Calculated properties

crystal & space group & case & functional & remark & result & expt. \\
\hline
antifluorite Li$_{2}$Te & - & - & HSE06@PBE & - & calculated energy band gap 3.10 eV & - \\
CsCl-type RuAl & - & pressure: 12 GPa & LDA & without LO-TO splitting & top zone-centre optical mode 357 1/cm & - \\
fluorite CdF$_{2}$ & Fm$\bar{3}$m, no. 225 & - & LDA (VWN) & - & CBM effective mass 0.37 m₀ & electron mass 0.4 m_e \\
sulvanite-type Cu$_{3}$TaTe$_{4}$ & - & - & PET-OMAD-S (machine-learned potential) & without LO-TO splitting & top zone-centre optical mode 220 1/cm & - \\